First-principles data

## antifluorite CMg2, tin dopant on a magnesium site, 1 in every 32 substituted
r2SCAN results
lattice constant a: 5.437 Å
mean distance from the doped site to its 4 nearest neighbours: 2.317 Å
change in volume per atom: 0.789 %

## Co2PdNi2 in R3m, Li substituting for Pd, 25% Li
r2SCAN results
density of states within about 0.4 eV of the Fermi level: 0.949 states/eV per atom
spin polarisation near the Fermi level: -71.46 %
net spin moment of the cell: 20.97 μB
largest spin moment on one atom: 1.954 μB

## La2Nb2O5S2 in I4/mmm, neutral B interstitial, 33-atom cell, from the pure elements
optB88-vdW results
remark: doubtful: it includes the strain energy of another functional's geometry
formation energy: 1.19 eV

## MgHfN2 in I41/amd, Au substituting for Mg, 1 in 8
vdW-DF2 results
remark: doubtful
net spin moment of the cell: 0.374 μB
largest spin moment on one atom: 0.125 μB

## CdCo8Si6Zn in R3, no. 146
r2SCAN results
remark: doubtful: it includes the strain energy of another functional's geometry
energy of mixing from Co4ZnSi3 and Co4CdSi3 in the R3 structure: 5.940 meV/atom

## Ga2TeS, neutral S vacancy in a sheet, 32-atom cell
r2SCAN results
electron affinity: 4.57 eV

## Br4CsLi2Rb in Amm2, no. 38, selenium dopant on a bromine site (site 2 of 3), 1 in every 16 substituted
r2SCAN+D3(BJ) results
theoretical widest gap near the Fermi level: 3.250 eV
theoretical gap between filled and empty levels: 0.914 eV

## AsCCr3 in Cmcm, no. 63
SevenNet-0 (machine-learned potential) results
remark: not the ground state; doubtful: it relaxed to a cell whose proportions differ from the given one's by over 8%
volume: 11.4 Å³ per atom

## CaO6SeSi in P312, no. 149
HSE06 results
volume: 11.0 Å³ per atom

## CuF4Pb in C2/m, no. 12
BEEF-vdW results
largest spin moment on one atom: 0.684 μB

## Ga3IrSc3 in C2/m, no. 12, tin dopant on a gallium site (next to 1 Ga and 3 Ir), 1 in every 18 substituted
PBEsol results
substitution energy: 0.36 eV

## AuB2Zr2 in Cmmm, no. 65, (110)-oriented surface, slab thickness = 6.1 Å
optB88-vdW results
work function: 3.49 eV